At the PBEsol level, Zn₂SnTe₄ (zinc tin telluride) [I-42m, #121] shows a cell volume per atom of 31.0 Å3/atom.
At the PBEsol level, intermetallic Ru₇Ir [P-6m2, #187] shows a computed energy gap of 0.00 eV.
At the HSE06 level, Cd3Mg3S2Se4 [P3m1] (-3% uniaxial strain along [11-20], other dimensions held) shows a computed energy gap of 2.21 eV.
According to HSE06+D3(BJ), IrSnTe₄ (iridium tin telluride) [P2/m, #10] has a ΔH_f of -0.34 eV atom⁻¹.
At the r²SCAN+D3(BJ) level, C4H11NO2 [P21/c] (at 4.5 GPa) (remark: doubtful: two programs disagree under rVV10) shows an average electron effective mass of 1.17 mₑ.
At the HSE06 level, MgTi2N [C2/m] (on the lattice of MgZr2N) shows a DOS within ~0.2 eV of E_F of 0.539 states/eV per atom and a mean Fermi velocity ⟨v_F⟩ of 4.335 10⁵ m/s.
According to PBEsol, intermetallic Sc₄Ag₂HgAl [R-3m, #166] has a DOS within ~0.2 eV of E_F of 0.903 states/eV per atom, a G_VRH of 32.08 GPa, a polycrystalline Young's modulus (Hill) of 85.93 GPa, an elastic stiffness c11 of 151.0 GPa, an elastic stiffness c12 of 65.27 GPa and an elastic stiffness c13 of 51.08 GPa.
According to HSE06, NaScAs2O7 [C2] (+2% biaxial strain in the (001) plane, other dimensions held) has a computed energy gap of 5.61 eV.